DFT results

Crystal	Space group	Functional	Volume [Å³ per atom]
monoclinic MoTl₄O₅	P2₁	DFT (r2SCAN)	24.5
orthorhombic OsVB₄	Pmma	DFT-PBE	8.8